Task: estimate the HSE06 on r2SCAN geometries result for a Ga atom (bonded to 4 O; 3.81 Å from the defect) at interstitial H (charge -1; as H on metal; nearest metals Ga at 1.6 Å, In at 2.9 Å, Zn at 2.9 Å, In at 3.1 Å and Zn at 3.1 Å) in a-InGaZnO4 at a low density of 4.75 g/cm³ (remark: such values missed their lab check; a learned potential made the glass; the structure isn't a minimum in HSE06; usually not the lowest form at this charge; includes a lasting rearrangement of the glass).
Answer: ⁷¹Ga quadrupolar coupling constant C_Q -18.0 MHz